Computed values

* InNi6As in P4/mmm, Hg atom occupying an In lattice site (Hg(In)), substituted fraction x = 1/4: DFT (LDA) (remark: doubtful) near-Fermi-level density of states (DOS, window half-width ≈ 0.4 eV) 0.739 states/eV per atom
* rock salt indium phosphide, (110) surface, 5.8 Å thick film: DFT-PBEsol near-Fermi-level density of states (DOS, window half-width ≈ 0.2 eV) 0.642 states/eV per atom
* CrNbW2N4 in P3m1, S atom occupying a N lattice site (S(N)) (site 6 of 8), 4.17% S doping: DFT-r2SCAN unit-cell edge length a 2.861 Å, unit-cell parameter c 22.58 Å, average nearest-neighbor distance at the 6-coordinate dopant site 2.326 Å, relative change in volume per atom 1.984 %
* TaZrC2 in Pmm2, neutral C-site vacancy (V(C)) (site 3 of 6), supercell of 24 atoms: DFT-PBEsol mean outward displacement of first-shell atoms from the defect site 0.090 Å, maximum host-atom displacement 0.112 Å